crystal, space group, case, method, average volume per atom [Å³ per atom]
Pt7NiGe3Si5, "Pm, No. 6", -1.2% isotropic strain within the (001) plane, PBEsol, 14.9